| Formula | Space group | Case | Theory | Remark | Result |
|---|---|---|---|---|---|
| Ca2GeS3 | #164 | - | DFT-HSE06 | - | theoretical energy gap 2.55 eV |
| TaMo3Ru4Au4 | Imm2 | - | MACE-MPA-0 (machine-learned potential) | - | maximum phonon frequency at Γ (simulation cell) 175.8 cm⁻¹ |
| BaWF6 | #225 | +2% uniaxial strain along [001], other dimensions held | DFT-r2SCAN | - | strain energy per atom 3.032 meV atom⁻¹; applied uniaxial stress (σ > 0 for tension) 1.856 GPa |
| CdCuOS | #129 | -1.5% biaxial strain in the (100) plane | DFT-PBEsol | - | density of states within about 0.2 eV of the Fermi energy 0.320 states/eV per atom; mean biaxial stress (tension positive) -1.641 GPa |
| ordered Cd0.6Zn0.4Te | #160 | +1.5% uniaxial strain along [11-20] | PET-OMat-S (machine-learned potential) | without LO-TO splitting | maximum zone-center phonon frequency (no LO-TO splitting) 175 cm⁻¹ |
| Rh2PtAl3 | #123 | - | DFT-r2SCAN | - | c-axis resistivity scaling figure of merit (ρ0λ) 26.59 10⁻¹⁶ Ω m² |
| MgAu2Sn | #123 | - | HISS | - | volume 19.2 Å3/atom |
| Nb2Ir3Pt3 | Fmmm | - | HISS | - | density of states within about 0.4 eV of the Fermi energy 0.361 states/eV per atom; maximum phonon frequency at Γ (simulation cell) 207.2 cm⁻¹; enthalpy of mixing ΔH_mix from the Pm-3m end members NbIr3 and NbPt3 5.975 meV atom⁻¹ |
| ZnAl2SnSb4 | #121 | - | r2SCAN+SOC | - | theoretical Eg (direct) 0.642 eV |
| AlB2P2As | #119 | -1% biaxial strain in the (001) plane | SevenNet-l3i5 (machine-learned potential) | - | volume 14.6 Å3/atom |
| ClF | #14 | at 1.5 GPa | HSE06+D3 | without LO-TO splitting | maximum zone-center phonon frequency (no LO-TO splitting) 779 cm⁻¹ |
| LiBiOSe | #129 | -1.5% biaxial strain in the (001) plane | MS1 | - | theoretical Eg (direct) 1.840 eV |
| BSiPN4 | #146 | - | DFT-PBEsol | - | conduction-band effective mass 1.56 m_0 |
| Zr2Pt2PbSi | #160 | - | DFT-PBEsol | - | enthalpy of formation -0.89 eV/atom |
| Mg2PbSiSb4 | #82 | +1.6% biaxial strain in the (001) plane, other dimensions held | DFT-r2SCAN | - | wavenumber of the lowest-lying optical phonon at the Brillouin zone centre (negative if imaginary) 46.34 cm⁻¹ |
| Cs2H2FCl3 | #42 | - | DFT-r2SCAN | - | enthalpy of formation -1.71 eV/atom |